Calculated properties

compound & system & theory & remark & result \\
\hline
m-HfO₂ & substitutional Ca impurity at the Hf site next to a substitutional Zr impurity at the Hf site, charge -1, spin 1/2, about C1 symmetry, nucleus: Zr with 7 O at 1.95 to 2.30 Å, part of the defect, 3.83 Å from the atom with the most spin & HSE06 & this charge is never the stable one & site spin magnetisation (Voronoi-cell integration) 0.000 electrons \\
adsorbate-free Sc₂O₃(111) (bixbyite) & reaction Sc* + 3 CF3COOH(g) → Sc vacancy holding 3 H + Sc(CF3COO)3(g) at a top Sc atom (originally bonded to 5 O), 1.67 nm² cell & RPBE//r2SCAN+rVV10 & r2SCAN+rVV10 missed its lab check on which materials etch & overall reaction energy per atom removed -0.52 eV \\